DFT results

monoclinic Ge4Bi3SbSe10 [Pm, no. 6] / LDA (remark: doubtful: it includes the strain energy of another functional's geometry) / energy of mixing from Ge2Sb2Se5 and Ge2Bi2Se5 in the Cm structure: 1.634 meV/atom
monoclinic Ge4BiSb3Se10 [Pm, no. 6] / LDA (remark: doubtful: it includes the strain energy of another functional's geometry) / energy of mixing from Ge2Sb2Se5 and Ge2Bi2Se5 in the Cm structure: 1.604 meV/atom